Computed values

Formula & Case & Method & Remark & Result \\
\hline
a free-standing (110) film of 8 cation layers cut from monoclinic (P21/c) ZrO2 & with 3 × (O added as a peroxide) on each face per 39 Å² cell & LDA on r2SCAN+rVV10 geometries & not checked against measurements & surface energy (mean of both faces, relative to the crystal and free O2 at 0 K) 1.7 J/m2; energy relative to the bulk monoclinic (P21/c) phase and free O2 at 0 K 496.3 meV per cation; energy change from the bare film (per O added as a peroxide, taking up O2, negative if favorable) 0.070 eV; magnitude of the difference between its faces' vacuum levels 0.00 eV \\
a free-standing (110) film of 5 cation layers cut from polar orthorhombic (Pca21) Hf0.5Zr0.5O2 & polar axis c, Hf and Zr in alternate planes, bare & one-shot HSE06 on r2SCAN+rVV10 orbitals and geometries & not checked against measurements & surface energy (mean of both faces) 1.7 J/m2; energy relative to the bulk monoclinic (P21/c) phase 844.7 meV per cation; energy of the crystal that it was cut from relative to the bulk monoclinic (P21/c) phase 66.7 meV per cation \\
unsupported 6-cation-layer HfO2 (001) slab cleaved from the antipolar Pbca phase & indexed on a 10.0 × 5.2 × 5.0 Å cell, bare & LDA on r2SCAN+rVV10 geometries & not checked against measurements & surface energy (mean of both faces) 2.0 J/m2; energy relative to the bulk monoclinic (P21/c) phase 573.9 meV per cation; energy of the crystal that it was cut from relative to the bulk monoclinic (P21/c) phase 28.9 meV per cation; magnitude of the difference between its faces' vacuum levels 0.00 eV \\